Simulation summary

a-Zr<sub>2</sub>Al<sub>2</sub>O<sub>7</sub>, reaction Zr-O + NH3 → Zr-NH2 + H-O of one molecule with one Zr-O bond, one Zr–O bond (2.17 Å, chosen for a low saddle-point energy), Zr under attack 7-fold coordinated by O, leaving O shared by 1 Al and 2 Zr at 99° and 138° to the bond / PBE0-D3(BJ) on r2SCAN+rVV10 geometries (remark: not checked against measurements; a learned potential made the glass; the search is unsure in glasses with a metal) / E(pre-reaction complex) − E(empty glass) − E(free molecule): -0.33 eV